Computed values

- MoTa$_{2}$HfC$_{4}$ (I-4m2): GGA-PBEsol density of states within about 0.4 eV of the Fermi level 0.384 states/eV per atom